Computed values

- IrLiS2 (R-3m): hybrid DFT (HSE06) cell volume per atom 16.0 Å³/atom
- InTaO4 (indium orthotantalate) (Cmmm), under uniaxial strain of +2% in the [100] direction, other dimensions fixed: DFT (LDA) strain energy 6.653 meV/atom, uniaxial stress (+ tensile, − compressive) 9.515 GPa
- CdHgZnS3 (Imm2): DFT (LDA) formation enthalpy -0.61 eV/atom
- ordered MoS0.75Se0.75Te0.5 (P3m1): HSEsol theoretical energy band gap 0.00 eV
- Pb2SiS4 (lead thiosilicate) (Ama2): DFT-PBEsol transverse wave speed c_T in a polycrystalline solid 1.600 km s⁻¹, θ_D from elastic constants 185.3 K
- BiBa2Na2Sb (P-4m2): PBE0 (remark: without LO-TO splitting) ω_max(Γ) 147 cm^-1
- Cr5V3 (P4/mmm): DFT-PBEsol bulk modulus B_0 249 GPa
- ordered LiGa0.5Al0.5O2 (I-4): WC formation enthalpy -2.47 eV/atom
- HfAg2 (P4/nmm), at 2.5 GPa: PET-OMat-S (machine-learned potential) cell volume per atom 18.9 Å³/atom
- ordered CdSn0.5Ge0.5P2 (I-4): hybrid DFT (HSE06) theoretical smallest direct gap 1.410 eV
- Mn2FeIn (P4/mmm): DFT-PBEsol ρ 8.586 g/cm^3, nearest-neighbor distance averaged over all atoms 2.629 Å, a 3.961 Å, c-axis length 3.459 Å, In-site bond length averaged over the 12 nearest neighbours 2.686 Å
- FeAuI4 (I-4): rev-vdW-DF2 (remark: not the ground state) magnetization M 0.82 μB/atom